Task: estimate the r2SCAN+rVV10 result for the band of the skeletal bend at CH bonded to two C and Ru (the higher in wavenumber of 2 such; one mode per cell) at the reacting site after the step Ru(EtCp)2 → C14H17Ru* + H* (Ru(EtCp)2 dissociates at a C-H bond of an ethyl's CH3) on pristine Ir(111) slab (cell area 1.0 nm²) (remark: the product may have lower forms).
Answer: share of the named motion in the band 19 %

Task: estimate the r2SCAN+rVV10 result for the band of the wag of CH2 bonded to two C (mixed with the C-C stretch of CH bonded to two C and Ru; bend of CH bonded to two C and Ru; one mode per cell) at the reacting site before the step O-H* + O-Ru(EtCp)* → (O)2Ru* + EtCpH (earlier: Ru(EtCp)(dmpd) binds at O-H and loses dmpd as Hdmpd; dmpd = 2,4-dimethylpentadienyl) on SiO2 (amorphous, surface OH: 4.1 nm⁻²) (cell area 1.5 nm²) (remark: one small patch, and a learned potential made the glass).
Answer: share of the named motion in the band 33 %

Q: What does r2SCAN+rVV10 give for the band of the symmetric Ge-Cl stretch of Cl bonded to Ge (mixed with the Ge-Si stretch of Si bonded to Ge and three Si; motion of the slab's own bonds; one mode per cell) at the reacting site after the step GeCl4(g) → GeCl3* + Cl* (at two bonded surface atoms (bare Si and bare Si)) on otherwise H-covered Si(110) (1.3 nm² cell) (remark: the product may have lower forms; less sure, as it couples to atoms that were held)?
A: The share of the named motion in the band is 59 %.

Task: estimate the r2SCAN+rVV10 result for the band of the bend of OH bonded to In and Zn (the lower in wavenumber of 2 such; one mode per cell) at the reacting site before the step O-H* + O-SiH2(NHtBu)* → (O)2SiH2* + tBuNH2 (earlier: SiH2(NHtBu)2 binds at O-H and loses NHtBu as tBuNH2) on amorphous InGaZnO4 with 6.9 OH per nm² (1.2 nm² cell) (remark: one small patch, and a learned potential made the glass; less sure, as it couples to atoms that were held).
Answer: share of the named motion in the band 77 %